Computed values

Crystal, Space group, Functional, Remark, Theoretical energy band gap [eV]
orthorhombic LiBa2Cu3O6, "Fmmm, orthorhombic", r2SCAN, -, 0.5
monoclinic Tm4O4(BO3)Cl, "P2_1/c, monoclinic", HSE06, 4f levels left out, 6.5
RbUO3F, P21/m, HSE06, -, 3.9
orthorhombic La2Pd3Si3, "Pmmn, orthorhombic", HSE06, -, 0.0
V3O7, P21, HSE06, -, 1.9
monoclinic K2CeEr2S6, "C2/m, monoclinic", HSE06, 4f levels left out, 2.5
cubic NaTl2RhF6, "Fm-3m, cubic", HSE06, -, 4.0
monoclinic FrF5, "C2/c, monoclinic", HSE06, -, 2.4